According to r2SCAN molecular dynamics, a struck Si lattice atom in Si [Fd-3m, no. 227] (bonded to 4 Si, 144-atom cell at 0 K, kicked along [0.03 -1 0.37], 43° from pointing at a bonded neighbour, on a line that passes 1.2 Å from the Si atom 4.3 Å ahead) has a maximum kinetic energy of any atom other than the PKA at a recoil energy of 17.2 eV of 4.1 eV.
At the r2SCAN molecular dynamics level, a struck Si lattice atom in Si3N4 (β-Si3N4 structure, bonded to 4 N, 182-atom cell at 0 K, kicked about 3° off [10-10], 51° from pointing at a bonded neighbour, on a line that passes 1.1 Å from the Si atom 2.8 Å ahead) shows a maximum kinetic energy of any atom other than the PKA at a recoil energy of 32.6 eV of 4.8 eV and a maximum kinetic energy of any atom other than the PKA at a recoil energy of 35.7 eV of 5.4 eV.